Computed values

1. H at an interstitial site in amorphous In-Ga oxide (In:Ga = 1:5 at. ratio), 180-atom supercell, sample 1: HSE06 (relaxed in HSE06) + transition-state theory with r2SCAN prefactors (remark: a learned potential made the glass; the activation energy is too high, to judge by measurements) log₁₀ D_eff (cm² s⁻¹) at 100 °C, accounting for trapping in charge state -1, with the Fermi level at the conduction-band minimum -20.4, log₁₀ D_eff (cm² s⁻¹) at 200 °C, accounting for trapping in charge state -1, with the Fermi level at the conduction-band minimum -16.4, log₁₀ D_eff (cm² s⁻¹) at 300 °C, accounting for trapping in charge state -1, with the Fermi level at the conduction-band minimum -13.7, log₁₀ D_eff (cm² s⁻¹) at 400 °C, accounting for trapping in charge state -1, with the Fermi level at the conduction-band minimum -11.9
2. an O vacancy in amorphous In-Ga-Zn oxide (In:Ga:Zn = 1:2:1), 171-atom sample no. 6: HSE06 + transition-state theory with r2SCAN prefactors (remark: a learned potential made the glass; not checked against measurements) log₁₀ D_eff (cm² s⁻¹) at 100 °C, accounting for trapping in charge state 0, with the Fermi level at the conduction-band minimum -19.2, log₁₀ D_eff (cm² s⁻¹) at 200 °C, accounting for trapping in charge state 0, with the Fermi level at the conduction-band minimum -15.4, log₁₀ D_eff (cm² s⁻¹) at 300 °C, accounting for trapping in charge state 0, with the Fermi level at the conduction-band minimum -13.0, log₁₀ D_eff (cm² s⁻¹) at 400 °C, accounting for trapping in charge state 0, with the Fermi level at the conduction-band minimum -11.3
3. oxygen vacancy in amorphous Ga–Zn–O (Ga:Zn = 1:1), 162-atom supercell, sample 5: HISS + transition-state theory with r2SCAN prefactors (remark: a learned potential made the glass; not checked against measurements; the highest saddle's energy is only estimated; a lower path may be missing) log₁₀ D_eff (cm² s⁻¹) at 100 °C, accounting for trapping in charge state 0, with the Fermi level at the conduction-band minimum -36.9, log₁₀ D_eff (cm² s⁻¹) at 200 °C, accounting for trapping in charge state 0, with the Fermi level at the conduction-band minimum -28.9, log₁₀ D_eff (cm² s⁻¹) at 300 °C, accounting for trapping in charge state 0, with the Fermi level at the conduction-band minimum -23.8, log₁₀ D_eff (cm² s⁻¹) at 400 °C, accounting for trapping in charge state 0, with the Fermi level at the conduction-band minimum -20.4
4. an O vacancy in amorphous In-Ga-Zn oxide (In:Ga:Zn = 2:3:1), 174-atom sample no. 2: HSE06 + transition-state theory with r2SCAN prefactors (remark: a learned potential made the glass; not checked against measurements; corrected for the glass's own relaxation) log₁₀ D_eff (cm² s⁻¹) at 100 °C, accounting for trapping in charge state 0, with the Fermi level at the conduction-band minimum -26.6, log₁₀ D_eff (cm² s⁻¹) at 200 °C, accounting for trapping in charge state 0, with the Fermi level at the conduction-band minimum -21.4, log₁₀ D_eff (cm² s⁻¹) at 300 °C, accounting for trapping in charge state 0, with the Fermi level at the conduction-band minimum -18.0, log₁₀ D_eff (cm² s⁻¹) at 400 °C, accounting for trapping in charge state 0, with the Fermi level at the conduction-band minimum -15.6
5. an O vacancy in amorphous In-Ga oxide (In:Ga = 2:1), mean over samples: HSE06 + transition-state theory with r2SCAN prefactors (remark: a learned potential made the glass; not checked against measurements) log₁₀ D_eff (cm² s⁻¹) at 100 °C, accounting for trapping in charge state 0, with the Fermi level at the conduction-band minimum -18.8, log₁₀ D_eff (cm² s⁻¹) at 200 °C, accounting for trapping in charge state 0, with the Fermi level at the conduction-band minimum -15.0, log₁₀ D_eff (cm² s⁻¹) at 300 °C, accounting for trapping in charge state 0, with the Fermi level at the conduction-band minimum -12.6, log₁₀ D_eff (cm² s⁻¹) at 400 °C, accounting for trapping in charge state 0, with the Fermi level at the conduction-band minimum -10.9
6. interstitial H in amorphous In-Zn oxide (In:Zn = 1:1), mean over samples: DD-PBE0 + transition-state theory with r2SCAN prefactors (remark: a learned potential made the glass; the activation energy is too high, to judge by measurements) log₁₀ D_eff (cm² s⁻¹) at 100 °C, accounting for trapping in charge state -1, with the Fermi level at the conduction-band minimum -17.3, log₁₀ D_eff (cm² s⁻¹) at 200 °C, accounting for trapping in charge state -1, with the Fermi level at the conduction-band minimum -14.0, log₁₀ D_eff (cm² s⁻¹) at 300 °C, accounting for trapping in charge state -1, with the Fermi level at the conduction-band minimum -11.9, log₁₀ D_eff (cm² s⁻¹) at 400 °C, accounting for trapping in charge state -1, with the Fermi level at the conduction-band minimum -10.4
7. V_O defect in amorphous In-Ga-Zn oxide, In/Ga/Zn = 2/1/3, 162-atom supercell, sample 2: DD-PBE0 + transition-state theory with r2SCAN prefactors (remark: a learned potential made the glass; not checked against measurements; corrected for the glass's own relaxation) log D (base 10, D in cm²/s) for the +2 charge state at 100 °C -12.7, log D (base 10, D in cm²/s) for the +2 charge state at 200 °C -10.1, log D (base 10, D in cm²/s) for the +2 charge state at 300 °C -8.4, log D (base 10, D in cm²/s) for the +2 charge state at 400 °C -7.3
8. hydrogen interstitial (H_i) in amorphous Ga2O3, 180-atom supercell, sample 1: HSE06 (relaxed in HSE06) + transition-state theory with r2SCAN prefactors (remark: a learned potential made the glass; the activation energy is too high, to judge by measurements) log D (base 10, D in cm²/s) for the +1 charge state at 100 °C -19.9, log D (base 10, D in cm²/s) for the +1 charge state at 200 °C -15.7, log D (base 10, D in cm²/s) for the +1 charge state at 300 °C -13.0, log D (base 10, D in cm²/s) for the +1 charge state at 400 °C -11.1
9. H at an interstitial site in amorphous Ga-Zn oxide (Ga:Zn = 2:1 at. ratio), 168-atom supercell, sample 7: HSE06 (relaxed in HSE06) + transition-state theory with r2SCAN prefactors (remark: a learned potential made the glass; the activation energy is too high, to judge by measurements) log D (base 10, D in cm²/s) for the +1 charge state at 100 °C -17.1, log D (base 10, D in cm²/s) for the +1 charge state at 200 °C -13.9, log D (base 10, D in cm²/s) for the +1 charge state at 300 °C -11.8, log D (base 10, D in cm²/s) for the +1 charge state at 400 °C -10.2
10. V_O defect in amorphous In-Ga-Zn oxide, In/Ga/Zn = 4/2/3, 168-atom supercell, sample 2: HSE06 + transition-state theory with r2SCAN prefactors (remark: a learned potential made the glass; not checked against measurements) log D (base 10, D in cm²/s) for the +2 charge state at 100 °C -17.0, log D (base 10, D in cm²/s) for the +2 charge state at 200 °C -13.6, log D (base 10, D in cm²/s) for the +2 charge state at 300 °C -11.4, log D (base 10, D in cm²/s) for the +2 charge state at 400 °C -9.9
11. O vacancy in low-density a-InGaZnO4 (density 5.53 g/cm³), 168-atom supercell, sample 2: HISS + transition-state theory with r2SCAN prefactors (remark: a learned potential made the glass; not checked against measurements) log₁₀ D_eff (cm² s⁻¹) at 100 °C, accounting for trapping in charge state 0, with the Fermi level at the conduction-band minimum -29.3, log₁₀ D_eff (cm² s⁻¹) at 200 °C, accounting for trapping in charge state 0, with the Fermi level at the conduction-band minimum -23.1, log₁₀ D_eff (cm² s⁻¹) at 300 °C, accounting for trapping in charge state 0, with the Fermi level at the conduction-band minimum -19.0, log₁₀ D_eff (cm² s⁻¹) at 400 °C, accounting for trapping in charge state 0, with the Fermi level at the conduction-band minimum -16.1
12. interstitial H in a non-crystalline In-Ga-Zn mixed oxide (In:Ga:Zn = 1:3:2 by moles of metal), 168-atom supercell, sample 5: HSE06 + transition-state theory with r2SCAN prefactors (remark: a learned potential made the glass; the activation energy is too high, to judge by measurements) log D (base 10, D in cm²/s) for the +1 charge state at 100 °C -20.7, log D (base 10, D in cm²/s) for the +1 charge state at 200 °C -16.5, log D (base 10, D in cm²/s) for the +1 charge state at 300 °C -13.9, log D (base 10, D in cm²/s) for the +1 charge state at 400 °C -12.0